{"compound": "the first intermediate in the aqueous cleavage of the Hf-O bond of Hf(OH)F2-OHf(OH)3 (a cluster model of HfO2) by HF2⁻", "system": "3 further explicit waters, etchant at 1 mol/L, a path on which the metal first binds the new group; at this point: with the bond whole and a new group other than water on the metal", "method": "ωB97M-V/SMD//B3LYP-D4", "Wiberg bond index of the Hf–O bond to the leaving group": 0.49, "IAO charge on the central Hf atom [e]": 1.84, "net atomic charge of the leaving O from IAO population analysis [e]": -0.82}